Calculated properties

With r2SCAN+rVV10, we obtain for beta-Al2Te3 a C11 of 59.1 GPa, a C12 of 14.3 GPa, a C13 of 5.5 GPa, a C22 of 32.5 GPa, a C23 of 8.7 GPa and a C33 of 25.9 GPa.